With HSE06 hybrid DFT, we obtain for the O–Ta complex (O_i–Ta_Zr) in monoclinic zirconia (remark: Ta_Zr–O_i(+1) is lower with its parts further apart) a binding energy (positive if they attract) (Ta_Zr(+1) + O_i(0) → Ta_Zr–O_i(+1)) of -0.23 eV.
Calculations on the (101) surface plane of Al2N4Sr3 in Pnna (Sr-terminated, with Sr and N beneath) with r2SCAN meta-GGA yield a calculated gap at face of 0.88 eV.
Calculations on a configurationally random alloy of V3Ge0.5As0.5 in Pm-3n with r2SCAN meta-GGA yield a mixing energy of -2.8 meV/atom, an interaction parameter of -0.044 eV per shared site, a net spin moment of 0.00 μB/atom, a density of 7.15 g/cm³ and a volume above Vegard's law of 0.1 %.
With HSE06 hybrid DFT, we obtain for interstitial K diffusion in anatase titanium dioxide (singly positive) a migration barrier (in all three dimensions) of 0.71 eV.
With r2SCAN meta-GGA, we obtain for the (001) surface plane of β-magnesium pyrovanadate (O-terminated, with O, Mg and V beneath) a filled surface states above valence top of 0.14 eV and a tensile surface stress averaged over directions of 1.1 N/m.
With r²SCAN+rVV10 with HSE06 band edges, we obtain for Se on Te's site in Mg3Te2Se in Cc (site 4a at 0.39 0.25 0.64) a unpaired electrons (charge +1) of 1 and a unpaired electrons (charge 0) of 0.00.
Calculations on a random alloy of Sc0.733Y0.267S in Fm-3m with r2SCAN meta-GGA yield a formation energy of -2.13 eV per atom.
Calculations on the Li–Li complex (Li_Ga–Li_Ga) in β-gallium oxide in C2/m with PBE0 (remark: the host may rearrange around Li_Ga–Li_Ga(+1)) yield a binding energy (positive if they attract) (Li_Ga(0) + Li_Ga(+1) → Li_Ga–Li_Ga(+1)) of 2.02 eV.